monoclinic Sn3S2Se4 (space group Cm, no. 8) by DFT (PBEsol) (remark: doubtful: it includes the strain energy of another functional's geometry) -> formation energy -0.4 eV/atom